Ge2SeS (Pmc21) by rev-vdW-DF2 → magnetic moment per atom 0.0 Bohr magnetons per atom
N$_{5}$ScW$_{2}$ (R32, No. 155) by r2SCAN meta-GGA → magnetic moment per atom 0.0 Bohr magnetons per atom